With r²SCAN, we obtain for interstitial H near the interface of amorphous Al2O3 on β-Ga2O3(-201) (5.3 Å into the amorphous Al2O3 from interface 1, bonded to 1 O at charge +1, bonded to 2 Al at charge -1) (remark: one site in one model; shallow levels aren't counted) a stable charge across the gap of β-Ga2O3 of 1 e.